Calculated properties

DFT-r2SCAN run on As2HfV2Zr (No. 107) finished: resistivity–mean free path product along the worst axis = 22.4 ×10⁻¹⁶ Ω m²